- C on S's site beside C on S's site in the same plane in free-standing monolayer 2H-MoS2: rev-vdW-DF2 (remark: not checked against measurements) binding energy (> 0 is attractive) for neutral pair from neutral constituents 0.04 eV
- Nb_W–V_Se complex in free-standing monolayer 2H-WSe₂: r2SCAN+rVV10 (remark: not checked against measurements) binding energy (> 0 is attractive) for neutral pair from neutral constituents 0.07 eV